DFT results

When La4GeZrO10 [Amm2, #38] is calculated with MACE-MPA-0 (machine-learned potential), the volume is 17.3 A^3/atom. We ran HSE06 on WMn2AlB4 [Pmmm, #47] and found that its net magnetization is 0.75 μB per atom. When NiCr2SnO6 [R3, #146] (-1.5% equibiaxial strain in (11-20)) is calculated with PBEsol+DMFT, the largest paramagnetic-state d-shell local moment at long times is 2.924 μB and the max. instantaneous d moment is 3.060 μB. We ran r2SCAN on Ba5Bi4 [Cmce] and found that its lattice parameter a is 18.18 Å, its b-axis lattice constant is 9.262 Å, its c-axis length is 9.304 Å, its ρ_calc is 6.456 g/cm³, its mean nearest-neighbor separation is 3.457 Å and its min. Bi–1NN distance is 3.078 Å. When Sc5PAs4 [Immm, #71] is calculated with PET-MAD-S 1.6 (machine-learned potential), the Hill shear modulus is 61.68 GPa, the Hill Young's modulus EH is 151.2 GPa, the ν_VRH is 0.226, the polycrystalline longitudinal sound velocity is 6.184 km s⁻¹, the polycrystalline transverse sound velocity is 3.681 km s⁻¹ and the Debye temperature from elastic constants is 445.1 K. We ran PET-OMat-S (machine-learned potential) on Sn2BiScSe2S3 [Cm, #8] and found that its volume is 27.4 A^3/atom. We ran r2SCAN on Pb4Cd2Te5Se [C2/m, #12] and found that its lattice parameter a is 7.833 Å, its b-axis lattice constant is 13.34 Å, its c-axis length is 7.832 Å, its ρ_calc is 7.698 g/cm³, its mean nearest-neighbor separation is 3.036 Å and its β (conventional cell) is 111.0 deg. We ran N12-SX on CsNaBr2 [P4/nmm, #129] (-1.5% equibiaxial strain in (001)) and found that its calculated energy gap is 4.98 eV.